| compound | space group | method | result |
|---|---|---|---|
| MgCoCrS4 | Imma | r2SCAN | ΔE to next VB (same spin) 0.00 eV |
| Ti2Fe2O7 | C2/m, #12 | r²SCAN+U | ΔE to next VB (same spin) 0.08 eV |
| GaNiZnO4 | C2/c, #15 | r²SCAN+U | ΔE to next VB (same spin) 0.82 eV |
| RhLaF7 | P21/c, #14 | r2SCAN | ΔE to next VB (same spin) 0.00 eV |
| PuRbBr5 | C2/c, #15 | r²SCAN+rVV10 | ΔE to next VB (same spin) 0.00 eV |
| KRhVS3 | P21/m | r2SCAN | ΔE to next VB (same spin) 0.17 eV |
| orthorhombic Mo3Cr2O12 | - | r²SCAN+U | ΔE to next VB (same spin) 0.00 eV |
| Ni2CeBa3O8 | P-3m1, #164 | r²SCAN+U | ΔE to next VB (same spin) 0.08 eV |
| PaY3K3S8 | R-3m, #166 | r²SCAN+rVV10 | ΔE to next VB (same spin) 2.34 eV; energy spacing ΔE between the α- and β-spin valence-band tops 2.29 eV |
| CrTaO4 | P2/c | r²SCAN+U | ΔE to next VB (same spin) 0.13 eV |
| TcCu2Cl6 | R-3, #148 | r²SCAN+rVV10 | ΔE to next VB (same spin) 0.00 eV |
| Cs2InCrF6 | Fm-3m | r²SCAN+U | ΔE to next VB (same spin) 0.29 eV |
| rutile MnF2 | P42/mnm, #136 | r²SCAN+U | ΔE to next VB (same spin) 0.03 eV |
| MgGdKS3 | P21/m, #11 | r²SCAN+rVV10 | ΔE to next VB (same spin) 0.00 eV |
| Cr2RbF7 | P2/m, #10 | r²SCAN+U | ΔE to next VB (same spin) 0.00 eV |
| GeV4Te4S4 | F-43m, #216 | r2SCAN | ΔE to next VB (same spin) 0.01 eV |
| NpTlS2Cl | P21/m, #11 | r²SCAN+rVV10 | ΔE to next VB (same spin) 0.00 eV |
| NpY2K2O6 | C2/m, #12 | r2SCAN | ΔE to next VB (same spin) 0.07 eV |
| MnVP2O8F2 | P-1, #2 | r²SCAN+U | ΔE to next VB (same spin) 0.15 eV |
| GaGdRb2Si4O12 | C2/c, #15 | r2SCAN | ΔE to next VB (same spin) 0.00 eV |
| V3K3O8 | P-3m1, #164 | r²SCAN+U | ΔE to next VB (same spin) 0.11 eV |
| CaFe2O10As2 | C2/m, #12 | r²SCAN+U | ΔE to next VB (same spin) 0.05 eV |
| AmSiBO5 | P31 | r2SCAN | ΔE to next VB (same spin) 0.00 eV; energy spacing ΔE between the α- and β-spin valence-band tops 1.70 eV |
| PuLaH2Cl4 | P-6m2, #187 | r²SCAN+rVV10 | ΔE to next VB (same spin) 0.00 eV |
| MoSc2CaO6 | P1, #1 | r²SCAN+U | ΔE to next VB (same spin) 0.02 eV |
| FeCuAgF6 | C2/c, #15 | r²SCAN+U | ΔE to next VB (same spin) 0.00 eV |
| Sn2MnY6S14 | P3, #143 | r2SCAN | ΔE to next VB (same spin) 0.00 eV |
| Ti2CaO4 | Pnma, #62 | r²SCAN+U | ΔE to next VB (same spin) 0.00 eV |
| Re2Cs3NCl10 | I4/mmm, #139 | r²SCAN+rVV10 | ΔE to next VB (same spin) 0.00 eV |
| Ce(OH)2Cl | P21/m | r²SCAN+U | ΔE to next VB (same spin) 0.00 eV; energy spacing ΔE between the α- and β-spin valence-band tops 2.48 eV |
| OsLi3Br8 | C222, #21 | r²SCAN+rVV10 | ΔE to next VB (same spin) 0.00 eV |
| TiCrGeO6 | P42nm, #102 | r²SCAN+U | ΔE to next VB (same spin) 0.09 eV |